r²SCAN predicts that the (100) surface of BaPt2 (space group Fd-3m) (ending in half a plane of Pt over Ba) has a perpendicular relaxation of the outermost platinum atoms away from the slab's central plane of -0.31 Å.
r²SCAN predicts that the (100) face of Sc₄RuPt₃ (space group P4/mmm, no. 123) (outermost layer a half-occupied layer of Sc, subsurface RuPt₃) has a perpendicular relaxation of the outermost scandium atoms away from the slab's central plane of -0.23 Å.
r²SCAN gives the (101̄0) face of Y₃MnGaS₇ (space group P6₃, no. 173) (outermost layer a half-occupied layer of Mn, subsurface S) a perpendicular relaxation of the outermost manganese atoms away from the slab's central plane of -0.33 Å.
r²SCAN predicts that the (010) face of ZnGeAsP (space group Cc, no. 9) (outermost layer ZnGeAsP, subsurface ZnGeAsP) has a perpendicular relaxation of the outermost zinc atoms away from the slab's central plane of -0.37 Å, a perpendicular relaxation of the outermost arsenic atoms away from the slab's central plane of 0.13 Å, a perpendicular relaxation of the outermost phosphorus atoms away from the slab's central plane of 0.30 Å and a perpendicular relaxation of the outermost germanium atoms away from the slab's central plane of -0.45 Å.